Simulation summary

Crystal & Space group & Case & Theory & Remark & Result \\
\hline
ReO2 & Pbcn & - & r²SCAN & - & magnetization M 0.00 μ_B/atom \\
Ca$_{2}$PbSnSi$_{2}$O$_{10}$ & P2$_{1}$/c & - & r²SCAN & - & average volume per atom 12.6 Å³/atom \\
ScAl & P4mm & - & r²SCAN & - & average volume per atom 19.3 Å³/atom \\
Sr$_{9}$Bi$_{2}$Te$_{6}$ & P2$_{1}$/c & neutral tellurium-site vacancy & r2SCAN+rVV10 & - & total magnetic moment difference (cell with one vacancy minus perfect cell) 0.00 Bohr magnetons \\
LiMgCdGaO$_{4}$ & Pc & - & r²SCAN & - & crystallographic density D$_{x}$ 4.69 g/cm³; energy above the lowest-energy combination of other phases 47 meV/atom; crystal binding energy relative to isolated atoms 4.42 eV per atom \\
Li$_{2}$Sr$_{2}$Mg$_{2}$SiTe$_{3}$ & P-3m1 & - & r²SCAN & - & crystallographic density D$_{x}$ 3.82 g/cm³; energy above the lowest-energy combination of other phases 26 meV/atom; crystal binding energy relative to isolated atoms 3.37 eV per atom \\
LiTi$_{7}$V$_{7}$O$_{24}$(SO$_{4}$) & P1 & - & r2SCAN+U & - & formation energy per atom -2.73 eV per atom \\
K2NiF4-type Ba$_{2}$RuO$_{4}$ & - & - & r²SCAN & the magnetic order is undecided & magnetization M 0.29 μ_B/atom \\